Calculations on SnSi5 (space group P31m) with GFN1-xTB (tight binding) yield a B0 of 80 GPa.